We ran r2SCAN meta-GGA on Ru₆TaTi₅ (Immm) and found that its electric field gradient Vzz at Ta is -0.33 ×10²¹ V/m², its ηQ(Ta) is 0.70, its Ta NQCC (absolute value) is 25.5 MHz and its maximum tantalum nuclear quadrupole resonance (NQR) frequency is 5.19 MHz.